Simulation summary

Crystal	Symmetry	System	Theory	Remark	Result
GaAl₃P₄	P4̄3m	Rh_Ga, an ordered alloy	DD-RSH-CAM	less sure for a partly filled d or f shell	transition level above valence band (+1/0) 0.80 eV; transition level below conduction band (+1/0) 1.67 eV; transition level above valence band (0/-1) 1.14 eV; transition level below conduction band (0/-1) 1.32 eV
β-silicon nitride	-	Al_Si-Mg_Si pair, in its lowest form at each charge	r²SCAN	the pair may not be bound; not checked against measurements	transition level above valence band (-1/-2) 0.54 eV; pressure coefficient of the transition level's height above the valence band (-1/-2) 21 meV/GPa; pressure coefficient of the transition level's depth below the conduction band (-1/-2) -7 meV/GPa
Ge₄Se₃S	P1̄	Au_Ge, an ordered alloy, on the 2i site with 1 S + 2 Se neighbours at a mean 2.53 Å	DD-RSH-CAM	spin-orbit coupling matters here, and is left out; may be too deep; less sure for a partly filled d or f shell; this method missed its lab check	transition level above valence band (0/-1) 0.18 eV; transition level below conduction band (0/-1) 1.23 eV
free-standing 1T-PtSe₂ monolayer with Cl at the Se site	-	-	HSE06	a charge is only barely stable; such values missed their lab check	transition level above valence band (0/-1) 1.83 eV; transition level below conduction band (0/-1) 0.14 eV; transition level relative to the vacuum level (0/-1) -4.30 eV
zircon-type hafnium silicate	-	Mn_Si	r2SCAN with HSE06 band edges	less sure for a partly filled d or f shell; the host's gap may be too narrow; this method missed its lab check	transition level above valence band (-1/-2) 4.76 eV; transition level below conduction band (-1/-2) 2.48 eV
cubic boron nitride	-	Gd_B	HSE06	not converged with the cell's size; the host's gap may be too narrow; 4f levels left out	transition level above valence band (+1/0) 0.34 eV; transition level below conduction band (+1/0) 5.45 eV
monoclinic gallium oxide	-	S_O, on the O site with 3 Ga neighbours at a mean 1.91 Å, net spin 0 μB at charge +4 and 1 μB at charge +3, in a metastable form at charge +4	HSE06	it has rearranged away from the named sites; the same atoms are lower as another defect; one charge is never the lowest (negative U)	transition level above valence band (+4/+3) 1.81 eV; transition level below conduction band (+4/+3) 2.40 eV
wurtzite gallium nitride	-	Zn_Ga-V_N pair, in its lowest form at each charge	r²SCAN	its two charges lie on unlike sites or axes; not checked against measurements	transition level above valence band (+2/0) 0.34 eV; pressure coefficient of the transition level's height above the valence band (+2/0) -39 meV/GPa; pressure coefficient of the transition level's depth below the conduction band (+2/0) 74 meV/GPa
4H-silicon carbide	-	S_C-Cᵢ pair, on the hexagonal site of C, net spin 1 μB at charge +1 and 0 μB at charge 0, in a metastable form at charge +1	HISS	it has rearranged away from the named sites; this method missed its lab check	transition level above valence band (+1/0) 1.27 eV; transition level below conduction band (+1/0) 2.42 eV
inverse spinel zinc orthostannate	P4₁22	Pd_Zn, on the 4a site with 6 O neighbours at a mean 2.13 Å	G0W0 from r2SCAN + r2SCAN relaxation energies	less sure for a partly filled d or f shell; the host's gap may be too narrow; a doubtful quasiparticle; not converged with the cell's size; not checked against measurements	transition level above valence band (+1/0) 3.07 eV
rutile (titanium dioxide)	-	Os_Ti, net spin 2 μB at charge +2 and 3 μB at charge +1	DD-r2SCAN	depends on the cell's size	transition level above valence band (+2/+1) 1.28 eV; transition level below conduction band (+2/+1) 2.19 eV
YAl₃N₄	Cm	Re_Al, an ordered alloy, on the 2a site with 4 N neighbours at a mean 1.96 Å	DD-RSH-CAM	spin-orbit coupling matters here, and is left out; less sure for a partly filled d or f shell	transition level above valence band (0/-1) 3.28 eV; transition level below conduction band (0/-1) 0.98 eV
zinc-blende boron arsenide	-	Ge_B, in its lowest form at each charge	DD-r2SCAN	not checked against measurements	transition level above valence band (+1/0) 1.81 eV; pressure coefficient of the transition level's height above the valence band (+1/0) -4 meV/GPa; pressure coefficient of the transition level's depth below the conduction band (+1/0) -2 meV/GPa
alpha-quartz silica	-	Tc_Si, net spin 4 μB at charge -1 and 3 μB at charge -2	r²SCAN	this method missed its lab check	transition level above valence band (-1/-2) 6.21 eV; transition level below conduction band (-1/-2) 0.40 eV
free-standing 2H-MoTe₂ monolayer with an adsorbed I atom	-	-	r2SCAN+rVV10	such values missed their lab check	transition level above valence band (+1/0) 0.04 eV; transition level below conduction band (+1/0) 1.14 eV; transition level relative to the vacuum level (+1/0) -5.04 eV; transition level above valence band (0/-1) 0.62 eV; transition level below conduction band (0/-1) 0.55 eV; transition level relative to the vacuum level (0/-1) -4.45 eV
wurtzite AlN	P63mc	Be on Al's site next to Hf on Al's site, in its lowest form at each charge	DD-r2SCAN	its two charges lie on unlike sites or axes; not checked against measurements	transition level above valence band (+1/0) 0.98 eV; pressure coefficient of the transition level's height above the valence band (+1/0) -20 meV/GPa; pressure coefficient of the transition level's depth below the conduction band (+1/0) 64 meV/GPa
Al adatom on free-standing monolayer SnO	-	-	HSE06	the same atoms are lower as another defect; such values missed their lab check	transition level above valence band (+1/0) 1.23 eV; transition level below conduction band (+1/0) 2.76 eV; transition level relative to the vacuum level (+1/0) -4.87 eV; transition level above valence band (0/-1) 2.81 eV; transition level below conduction band (0/-1) 1.18 eV; transition level relative to the vacuum level (0/-1) -3.28 eV
HZO	Pc	V_O-V_O pair, on the O site with 2 Hf + 1 Zr neighbours at a mean 2.11 Å and the O site with 2 Hf + 2 Zr neighbours at a mean 2.19 Å, net spin 1 μB at charge +3 and 0 μB at charge +2, in a metastable form at charge +3	HISS	one charge is never the lowest (negative U); the pair isn't bound at some charges; this method missed its lab check	transition level above valence band (+3/+2) 4.19 eV; transition level below conduction band (+3/+2) 2.30 eV
cubic aluminum antimonide	-	Br_Sb	HSE06	spin-orbit coupling matters here, and is left out	transition level above valence band (+2/0) 0.92 eV; transition level below conduction band (+2/0) 0.84 eV
substitutional Cr on the W site in freestanding 2H-WTe₂ monolayer	-	-	dielectric-dependent range-separated hybrid r2SCAN	such values missed their lab check	transition level above valence band (0/-1) 1.34 eV; transition level below conduction band (0/-1) 0.57 eV; transition level relative to the vacuum level (0/-1) -3.87 eV
MgZn7Se8	F-43m	P on Zn's site, an ordered alloy, on the 24g site with 4 Se neighbours at a mean 2.46 Å	G0W0 from r2SCAN + r2SCAN relaxation energies	the host's gap may be too narrow; not converged with the cell's size; not checked against measurements	transition level above valence band (+1/0) 1.92 eV; transition level above valence band (0/-1) 2.19 eV
alpha-alumina	-	Re_Al, net spin 0 μB at charge +4 and 1 μB at charge +3	DD-r2SCAN	an unsure charge correction	transition level above valence band (+4/+3) 1.19 eV; transition level below conduction band (+4/+3) 8.96 eV
ScAl₇N₈	Cm	Pd_Sc, an ordered alloy	r2SCAN with HSE06 band edges	less sure for a partly filled d or f shell; an unsure finite-size correction; the host's gap may be too narrow	transition level above valence band (-2/-3) 4.46 eV; transition level below conduction band (-2/-3) 0.89 eV
C-type lanthanum oxide	-	Ag_La, on the 24d site with 6 O neighbours at a mean 2.45 Å	HSE06	less sure for a partly filled d or f shell; r2SCAN misplaces the host's 4f levels; a charge may not be stable; the host's gap may be too narrow	transition level above valence band (0/-1) 1.66 eV; transition level below conduction band (0/-1) 3.28 eV; transition level above valence band (-1/-2) 1.67 eV; transition level below conduction band (-1/-2) 3.28 eV; transition level above valence band (-2/-4) 4.71 eV; transition level below conduction band (-2/-4) 0.23 eV